Simulation summary

1. VSn2S6 (space group R-3): HSE06+D3(BJ) theoretical band gap 0.00 eV